Computed values

ordered Zn0.8Hg0.2O [I4/m] / PBEsol / volume: 10.7 A^3/atom
Sc4Ag2InAl [R-3m] / PBEsol / volume: 20.1 A^3/atom